Simulation summary

Compound  Case  Functional  Remark  Result
octafluorocyclobutane adsorbed on bare InP(110)  coverage 0.68 per nm², intact  r2SCAN+rVV10  -  q_ads (Bader, net) -0.08 e; vacuum energy level shift on adsorption -0.16 eV
HCOOH on the (0001) face of ruthenium precovered by N,N′-dimethylacetamidinate at 3.1 per nm²  1.59 nm² cell, Me-amd: N,N'-dimethylacetamidinate  rev-vdW-DF2  -  total net Bader charge summed over the adsorbate atoms -0.18 e; adsorption-induced work function change 0.57 eV; highest harmonic vibrational frequency of the adsorbate 2790 cm^-1
Ti(CH3NCH2)(N(CH3)2)3 adsorbed on Si/Ti-terminated Ti5Si3(0001)  -  rev-vdW-DF2  the program warned about an electronic state; some starts fell apart, so it may be short-lived  total net Bader charge summed over the adsorbate atoms -0.80 e; work function change upon adsorption at one adsorbate per 1.44 nm² -1.06 eV; highest harmonic vibrational frequency of the adsorbate 3065 cm^-1
TaF5* on TaSi2(10-12) (Si-terminated) with 7.9 Cl per nm² pre-adsorbed  in-plane cell area 1.53 nm²  rev-vdW-DF2  the surface itself rearranges; the layer rearranges into a lower form than its reference; may include a further rebuilding of the surface  total net Bader charge summed over the adsorbate atoms -0.12 e; adsorption-induced work function change 0.38 eV; highest harmonic vibrational frequency of the adsorbate 695 cm^-1
Al(CH3)2Cl adsorbed on Al-terminated γ-TiAl(110) precovered with 6.6 I per nm²  1.37 nm² cell  rev-vdW-DF2  the surface itself rearranges; the layer rearranges into a higher form than its reference, and a lower one may exist; an adsorbed state may be short-lived; may include a further rebuilding of the surface  total net Bader charge summed over the adsorbate atoms -0.09 e; adsorption-induced work function change -0.09 eV; highest harmonic vibrational frequency of the adsorbate 3020 cm^-1
CH3CNC(CH2)CH2 adsorbed on CoSi2(110) exposing both Co and Si atoms  -  rev-vdW-DF2  the surface itself rearranges  total net Bader charge summed over the adsorbate atoms -2.27 e; work function change upon adsorption at one adsorbate per 1.21 nm² -0.62 eV; highest harmonic vibrational frequency of the adsorbate 3039 cm^-1
NiCp(NO) adsorbed on Ni/Si-terminated NiSi(111) precovered with 5.2 CH3 per nm²  in-plane cell area 1.16 nm²  rev-vdW-DF2  the layer rearranges into a higher form than its reference, and a lower one may exist; an adsorbed state may be short-lived  total net Bader charge summed over the adsorbate atoms -2.01 e; adsorption-induced work function change -0.07 eV; highest harmonic vibrational frequency of the adsorbate 3183 cm^-1
adsorbed MoOF4 on Mo(110) with preadsorbed C2H5 at 3.6 per nm²  in-plane cell area 1.12 nm²  rev-vdW-DF2  the layer rearranges into a higher form than its reference, and a lower one may exist; it may split as it lands  total net Bader charge summed over the adsorbate atoms -2.20 e; adsorption-induced work function change 0.68 eV; highest harmonic vibrational frequency of the adsorbate 551 cm^-1
Sc(Me-amd)3 adsorbed on Al/Sc-terminated Al3Sc(111) precovered with 6.9 CH3 per nm²  2.03 nm² cell, Me-amd: N,N'-dimethylacetamidinate  rev-vdW-DF2  -  total net Bader charge summed over the adsorbate atoms -0.02 e; adsorption-induced work function change -0.46 eV; highest harmonic vibrational frequency of the adsorbate 3056 cm^-1
SiH4 adsorbed on Si-terminated Mo3Si(110) precovered with 8.9 Si per nm²  1.35 nm² cell  rev-vdW-DF2  -  total net Bader charge summed over the adsorbate atoms -0.02 e; adsorption-induced work function change -0.03 eV; highest harmonic vibrational frequency of the adsorbate 2176 cm^-1
CH3OH adsorbed on Ir(111) precovered with 2.9 PF3 per nm²  1.03 nm² cell  rev-vdW-DF2  -  total net Bader charge summed over the adsorbate atoms 0.11 e; adsorption-induced work function change -0.54 eV; highest harmonic vibrational frequency of the adsorbate 3542 cm^-1
adsorbed Rh(CH2CHCH2)3 on Rh(111) with preadsorbed CH2CHCH2 at 1.9 per nm²  in-plane cell area 1.57 nm²  rev-vdW-DF2  -  total net Bader charge summed over the adsorbate atoms -0.05 e; adsorption-induced work function change -0.52 eV
(benzene)(1,3-cyclohexadiene)ruthenium adsorbed on bare W(110)  coverage 0.88 × 10¹⁴ cm⁻², molecular state  r2SCAN+rVV10  partly dissociated, with a bond stretched by over 18%  q_ads (Bader, net) -2.32 e; work function change upon adsorption -1.40 eV
Al(CH3) adsorbed on the (100) facet of NiAl with Al as the terminating layer  -  rev-vdW-DF2  -  total net Bader charge summed over the adsorbate atoms 0.27 e; work function change upon adsorption at one adsorbate per 1.0 nm² 0.20 eV; highest harmonic vibrational frequency of the adsorbate 3015 cm^-1
SiHI2 on the Si-terminated (111) facet of TiSi2 (C54 structure) after preadsorption of 3.7 N(CH3)2 per nm²  in-plane cell area 1.36 nm²  rev-vdW-DF2  the layer rearranges into a higher form than its reference, and a lower one may exist  total net Bader charge summed over the adsorbate atoms -0.57 e; adsorption-induced work function change 0.77 eV; highest harmonic vibrational frequency of the adsorbate 2122 cm^-1
Si2Cl6 on hydroxylated wz-ZnO(0001) with 5.6 nm⁻² bridging OH  coverage 0.92 × 10¹⁴ cm⁻², molecular state  r2SCAN+rVV10  the slab has an unscreened polarization field; at best metastable, as a reacted form is lower in r2SCAN+rVV10; a bond of the surface opens  q_ads (Bader, net) 0.00 e; vacuum energy level shift on adsorption 2.15 eV
SiCl4 adsorbate on tetragonal WSi2(112) (Si termination) precovered with N(CH3)2 at 4.0 nm⁻²  in-plane cell area 1.24 nm²  rev-vdW-DF2  -  total net Bader charge summed over the adsorbate atoms -0.02 e; adsorption-induced work function change 0.04 eV; highest harmonic vibrational frequency of the adsorbate 589 cm^-1
BCl3 on alpha-cristobalite SiO2(101) bearing 4.9 surface Si-H bonds per nm²  coverage 0.61 × 10¹⁴ cm⁻², molecular state  r2SCAN+rVV10  -  q_ads (Bader, net) 0.00 e; vacuum energy level shift on adsorption 0.00 eV
HCOOH on GaN(0001) with the top Ga atoms 75% NH2- and 25% NH3-covered  coverage 0.95 × 10¹⁴ cm⁻², molecular state  r2SCAN+rVV10  the slab has an unscreened polarization field; at best metastable, as a reacted form is lower in r2SCAN+rVV10  q_ads (Bader, net) -0.09 e; vacuum energy level shift on adsorption 0.22 eV
trimethylsilane (3MS) adsorbed on clean palladium(111)  coverage 0.95 × 10¹⁴ cm⁻², molecular state  r2SCAN+rVV10  at best metastable, as a reacted form is lower in r2SCAN+rVV10  q_ads (Bader, net) 0.02 e; work function change upon adsorption -0.30 eV
C2H6 adsorbed on the clean GaAs(110) surface  coverage 0.74 × 10¹⁴ cm⁻², molecular state  r2SCAN+rVV10  -  q_ads (Bader, net) -0.02 e; vacuum energy level shift on adsorption -0.16 eV
Ir(CH2CHCH2) adsorbed on Al/Ir-terminated IrAl(110) precovered with 5.9 AlCl per nm²  1.02 nm² cell  rev-vdW-DF2  an adsorbed state may be short-lived  total net Bader charge summed over the adsorbate atoms -1.93 e; adsorption-induced work function change -0.22 eV; highest harmonic vibrational frequency of the adsorbate 3108 cm^-1
HCOOH adsorbate on a bare β-Si3N4(0001) slab  coverage 0.67 × 10¹⁴ cm⁻², molecular state  r2SCAN+rVV10  the surface is metastable, as it has a lower form; at best metastable, as a reacted form is lower in r2SCAN+rVV10  q_ads (Bader, net) -0.43 e; vacuum energy level shift on adsorption 0.04 eV
O3 adsorbed on the clean RuO2(110) surface  coverage 0.85 × 10¹⁴ cm⁻², molecular state  r2SCAN+rVV10  the slab's magnetism is unchecked; the slab's magnetism is probably much exaggerated; at best metastable, as a reacted form is lower in r2SCAN+rVV10  q_ads (Bader, net) -0.69 e; work function change upon adsorption 0.51 eV; absolute Hirshfeld spin moment of the adsorbate 0.24 μ_B
SiH(NMe2)3 adsorbed on aminated monoclinic HfO2(001), with 3.8 bridging NH2 and 3.8 bridging OH per nm²  coverage 0.95 per nm², intact  r2SCAN+rVV10  the surface is metastable, as it has a lower form  q_ads (Bader, net) 0.02 e; vacuum energy level shift on adsorption -0.46 eV
NH2 adsorbed on Ge(100)-(2×1) with one SH and one H per dimer, all SH on the same side of the row  coverage 0.78 × 10¹⁴ cm⁻², molecular state  r2SCAN+rVV10  at best metastable, as a reacted form is lower in r2SCAN+rVV10; a bond of the surface opens  q_ads (Bader, net) -0.47 e; vacuum energy level shift on adsorption -0.18 eV; absolute Hirshfeld spin moment of the adsorbate 0.03 μ_B
CF2 adsorbed on bare zinc-blende ZnS(110)  coverage 0.82 per nm², intact  r2SCAN+rVV10  a bond of the surface opens  q_ads (Bader, net) -0.52 e; vacuum energy level shift on adsorption 0.10 eV
Ni(CH3C(CH2)CH3)(tmeda)Cl adsorbed on Al-terminated Ni2Al3(10-11)  tmeda: tetramethylethylenediamine  rev-vdW-DF2  a pose with a barely broken bond is lower; some starts fell apart, so it may be short-lived  total net Bader charge summed over the adsorbate atoms -0.38 e; work function change upon adsorption at one adsorbate per 1.93 nm² -0.80 eV; highest harmonic vibrational frequency of the adsorbate 3048 cm^-1
CO2 adsorbed on the Ru/Si-terminated (110) facet of RuSi with CsCl-type structure at an O precoverage of 12.3 per nm²  in-plane cell area 0.97 nm²  rev-vdW-DF2  the surface itself rearranges; the layer has a lower arrangement that the search missed; the search may have missed a lower arrangement of the layer; may include a further rebuilding of the surface  total net Bader charge summed over the adsorbate atoms -0.01 e; adsorption-induced work function change -0.02 eV; highest harmonic vibrational frequency of the adsorbate 2338 cm^-1
Al(CH3CH(CH2)CH3)Cl adsorbed on Al/Cu-terminated θ-CuAl2(101)  -  rev-vdW-DF2  -  total net Bader charge summed over the adsorbate atoms 0.16 e; work function change upon adsorption at one adsorbate per 1.41 nm² -0.09 eV; highest harmonic vibrational frequency of the adsorbate 3000 cm^-1
Co(CO)2/CoAl(110) adsorption system (Al/Co-terminated, 13.2 Al/nm² preadsorbed)  in-plane cell area 0.91 nm²  rev-vdW-DF2  -  total net Bader charge summed over the adsorbate atoms -1.84 e; adsorption-induced work function change 0.26 eV; highest harmonic vibrational frequency of the adsorbate 1924 cm^-1
SiH3(NiPr2) adsorbed on fluorinated bixbyite In2O3(111), with 3.4 bridging F per nm²  coverage 0.56 per nm², intact  r2SCAN+rVV10  at best metastable, as a reacted form is lower in r2SCAN+rVV10; a bond of the surface opens  q_ads (Bader, net) 0.22 e; vacuum energy level shift on adsorption -0.44 eV